First-principles data

TiPt5P [P4/mmm], neutral Ti interstitial, 28-atom cell by HISS -> density of states within about 0.4 eV of the Fermi level 0.542 states/eV per atom